DFT results

Compound	Space group	Case	Theory	¹³C Fermi contact term a [MHz]	Dipolar part of the ¹³C hyperfine interaction, (A∥ − A_iso)/2 [MHz]	Site spin magnetisation (Voronoi-cell integration) [electrons]
3C-SiC	F-43m	C on Si's site next to interstitial H, 3C polytype, charge 0, spin 1/2, about C3v symmetry, nucleus: C with 1 C at 1.57 Å and 3 Si at 1.90 to 1.95 Å, 1.57 Å from the atom with the most spin, mean of 3 alike	PBEsol on HSE06 geometries	-3.51	1.84	0.022